DFT results

[hybrid DFT (HSE06)] CeGdH2Cl4 (space group P-6m2, hexagonal): calculated E_g^dir = 4.21 eV
[DFT (r2SCAN)] LaYZnGa (space group F-43m, cubic): optical absorption per unit volume of a small spherical particle in water between 400 and 700 nm = 14 μm²/μm³, optical absorption per unit volume of a small spherical particle in water between 700 and 1350 nm = 4.0 μm²/μm³